| formula | case | functional | remark | result |
|---|---|---|---|---|
| an adlayer of CH3O on Al/Sc-terminated Al3Sc(111) | 1.16 nm² cell | RPBE//rev-vdW-DF2 | not checked against measurements; the surface itself rearranges; at best metastable in rev-vdW-DF2; may be far too high, as forms that rebuild the surface were set aside | adlayer formation energy per adsorbate at 12.1 nm⁻², from CH$_{4}$(g), H$_{2}$O(g) and H$_{2}$(g) 1.28 eV |
| Cl adatom overlayer on Al/Ni-terminated NiAl(110) | 0.94 nm² cell | optB88-vdW//rev-vdW-DF2 | not checked against measurements; lies above a mixture of thinner and denser layers in rev-vdW-DF2 | average formation energy per adsorbate at a coverage of 3.2 nm⁻², relative to gas-phase Cl$_{2}$ -1.96 eV; average formation energy per adsorbate at a coverage of 4.3 nm⁻², relative to gas-phase Cl$_{2}$ -1.98 eV; average formation energy per adsorbate at a coverage of 5.3 nm⁻², relative to gas-phase Cl$_{2}$ -2.01 eV; average formation energy per adsorbate at a coverage of 7.5 nm⁻², relative to gas-phase Cl$_{2}$ -2.02 eV |
| OH adlayer on the Al-terminated RuAl(100) surface | 1.07 nm² cell | RPBE//rev-vdW-DF2 | not checked against measurements | mean energy of formation per adsorbate from H$_{2}$O(g) and H$_{2}$(g) at 0.9 per nm² -1.06 eV; mean energy of formation per adsorbate from H$_{2}$O(g) and H$_{2}$(g) at 3.7 per nm² -1.19 eV; mean energy of formation per adsorbate from H$_{2}$O(g) and H$_{2}$(g) at 5.6 per nm² -1.19 eV; mean energy of formation per adsorbate from H$_{2}$O(g) and H$_{2}$(g) at 7.4 per nm² -1.07 eV; mean energy of formation per adsorbate from H$_{2}$O(g) and H$_{2}$(g) at 14.9 per nm² -0.68 eV |
| layer of Cl adatoms on the (111) surface of Ni | 0.85 nm² cell | optB88-vdW//rev-vdW-DF2 | not checked against measurements; lies above a mixture of thinner and denser layers in rev-vdW-DF2 | average formation energy per adsorbate at a coverage of 11.8 nm⁻², relative to gas-phase Cl$_{2}$ -1.29 eV |